crystal & space group & theory & computed band gap [eV] \\
\hline
CaY3ZnGaSe8 & Pmn21, orthorhombic & HSE06 & 2.80 \\
BaPdCl6 & R-3, rhombohedral & HSE06 & 2.42 \\